Calculated properties

Task: estimate the DD-RSH-CAM result for a neutral In-on-Sc antisite (site 2 of 2) in Sc3InAl2N6 (space group C2/m) (36-atom simulation cell).
Answer: theoretical widest gap near the Fermi level 2.962 eV and theoretical gap between filled and empty levels 2.962 eV

Q: What does r²SCAN give for substitutional S on the O site (5-fold site) in Sr2MgTeO6 (space group C2/m) (1 of 24 replaced)?
A: The theoretical widest gap near the Fermi level is 3.025 eV and the theoretical gap between filled and empty levels is 3.025 eV.

Task: estimate the PBEsol result for Cd6HgS6Se (space group R3m).
Answer: theoretical widest gap near the Fermi level 0.328 eV and theoretical gap between filled and empty levels 0.328 eV

Q: What does B1WC give for substitutional Nb on the Ta site in 1:2 ordered perovskite barium calcium tantalate (1 of 6 replaced)?
A: The theoretical widest gap near the Fermi level is 4.597 eV and the theoretical gap between filled and empty levels is 4.597 eV.

Task: estimate the PBE0 result for a neutral missing O atom in Ba2MgSeO6 (space group Fm-3m) (40-atom simulation cell).
Answer: theoretical widest gap near the Fermi level 3.007 eV and theoretical gap between filled and empty levels 3.007 eV

Task: estimate the HSE06 result for a neutral S-on-Ge antisite in Li2MgGeS4 (space group I-4) (32-atom simulation cell).
Answer: theoretical widest gap near the Fermi level 1.446 eV and theoretical gap between filled and empty levels 1.446 eV

Q: What does r2SCANh give for BaPb2S3 (space group P-3m1)?
A: The theoretical widest gap near the Fermi level is 1.993 eV and the theoretical gap between filled and empty levels is 1.993 eV.

Task: estimate the WC result for In substituting for Ti in Ruddlesden–Popper Sr3Ti2O7 (space group I4/mmm) (1 in 8) (remark: doubtful: the moment doesn't fit the electron count, so bands are partly filled on this k-mesh).
Answer: theoretical widest gap near the Fermi level 1.889 eV and theoretical gap between filled and empty levels 0.000 eV
Experiment gives undoped Sr3Ti2O7 (layered perovskite, I4/mmm) a band gap of 3.2 eV.

Task: estimate the HSE06 result for substitutional Fe on the Sc site in thortveitite-type scandium pyrosilicate (1 of 8 replaced).
Answer: theoretical widest gap near the Fermi level 4.198 eV, theoretical gap between filled and empty levels 4.198 eV, net spin moment of the cell 5 μB and largest spin moment on one atom 4.229 μB

Q: What does HSE06 give for RbKMg2H6 (space group P4/mmm)?
A: The theoretical widest gap near the Fermi level is 3.364 eV and the theoretical gap between filled and empty levels is 3.364 eV.

Task: estimate the CAM-B3LYP result for InGaSe2 (space group R3m).
Answer: theoretical widest gap near the Fermi level 3.611 eV and theoretical gap between filled and empty levels 3.611 eV

Q: What does HSE06 give for substitutional Ge on the Al site in LaAlO3 (lanthanum aluminium oxide) (space group Imma) (with 12.5% germanium)?
A: The theoretical widest gap near the Fermi level is 4.861 eV and the theoretical gap between filled and empty levels is 0.000 eV.
When undoped LaAlO3 (perovskite) is measured, the band gap is 5.6 eV (d-state bandgap).

Task: estimate the revPBE0 result for KNaRu2O6 (space group C2/c) (remark: not the ground state).
Answer: theoretical widest gap near the Fermi level 3.130 eV, theoretical gap between filled and empty levels 3.130 eV and largest spin moment on one atom 0.489 μB

Task: estimate the mBEEF result for AuCoS2 (space group P63/mmc).
Answer: theoretical widest gap near the Fermi level 0.705 eV and theoretical gap between filled and empty levels 0.705 eV

Q: What does HSE06 give for a neutral Ga-on-Mg antisite in MgGaSnN3 (space group Cc) (36-atom simulation cell)?
A: The theoretical widest gap near the Fermi level is 2.037 eV and the theoretical gap between filled and empty levels is 0.000 eV.

Q: What does HSE06 give for substitutional Ga on the Ge site (site 6 of 6) in Ge11C (space group C2) (1 of 22 replaced)?
A: The theoretical widest gap near the Fermi level is 0.342 eV and the theoretical gap between filled and empty levels is 0.000 eV.